Computed values

## α-cristobalite SiO2(101) at a single-silanol coverage of 4.9 groups/nm², etch step (*O)SiF3 + COF2(g) → *OCOF + SiF4(g) (COF2 breaking the last Si-O back bond; once the site has reacted with 2 HF), 1.63 nm² slab model
r²SCAN+rVV10 results
highest occupied level of the slab (before the step, relative to vacuum): -8.26 eV
lowest unoccupied level of the slab (before the step, relative to vacuum): -1.62 eV
change in the cell's outward dipole (at the transition state, from the surface before the step): -0.24 e Å

## rhodium aluminide (RhAl) (Pm-3m, cubic), off-center substitutional N at the Al site
RPBE + defect scattering theory results
remark: not checked against measurements
residual resistivity in the dilute limit: 39.0 μΩ cm per at.%